DFT results

When Y4MgAu (F-43m, cubic) is calculated with r²SCAN, the Y 4d partial density of states at the Fermi level per eV per Y atom is 1.13 and the Au 5d partial density of states at the Fermi level per eV per Au atom is 0.060. When elpasolite Cs2NaCeF6 is calculated with r²SCAN+U, the energy separation between the spin-up and spin-down valence band maxima is 4.66 eV and the onset of opposite-spin states above the bottom of the conduction band is 0.70 eV. When Ti3Fe2Ga (P4/mmm, tetragonal) is calculated with r²SCAN, the mean net atomic charge of Ti from Bader analysis is 1.19 e, the mean net atomic charge of Fe from Bader analysis is -1.24 e and the mean net atomic charge of Ga from Bader analysis is -1.08 e. We ran r²SCAN+U on BaSrCu2O4 (P4/mmm, tetragonal) and found that its electric field gradient Vzz at O is 13.2 ×10²¹ V/m², its quadrupole asymmetry parameter for oxygen is 0.51, its abs(CQ) for O is 8.18 MHz and its highest pure quadrupole resonance frequency of oxygen is 2.35 MHz. When cobalt antimonate (P321, trigonal) is calculated with r²SCAN+U, the mean net atomic charge of Co from Bader analysis is 1.44 e, the mean net atomic charge of Sb from Bader analysis is 3.10 e and the mean net atomic charge of O from Bader analysis is -1.27 e. When HfZr3Zn2 (P4/mmm, tetragonal) is calculated with r²SCAN, the ρλ along the worst axis is 41.2 ×10⁻¹⁶ Ω m². We ran r²SCAN on Ni2IrS4 (Imma, orthorhombic) and found that its DOS at EF with SOC is 0.56 per eV per atom and its cohesive energy including spin-orbit coupling is 4.39 eV atom⁻¹. We ran r²SCAN+rVV10 shifted to the HSE06 gap on erniggliite (Tl2SnAs2S6) and found that its calculated offset of the absorption onset above the band gap is 0.25 eV, its direct absorption onset at α = 10 μm⁻¹ is 2.38 eV, its 589 nm absorption coefficient due to k-conserving transitions is 3.6 per μm and its theoretical maximum power conversion efficiency of a 0.5 μm thick solar cell from direct absorption is 21.2 %. When L10 MnPd is calculated with r²SCAN, the R(450 nm) is 68 %, the R(550 nm) is 67 %, the R(633 nm) is 61 % and the R(650 nm) is 61 %. We ran r²SCAN on Mg4B2S6O25 (P-3) and found that its volume per atom is 11.3 Å³ per atom. We ran r²SCAN on Y6Ru5Au (Immm) and found that its compression modulus is 115 GPa. We ran HSE on α-BaTi(PO4)2 and found that its calculated minimum vertical gap between the valence and conduction bands is 4.49 eV and its calculated energy gap including spin-orbit interaction is 4.45 eV. In experiments on BaTi(PO4)2 (phase not stated), the band gap is 3.8 eV (298 K).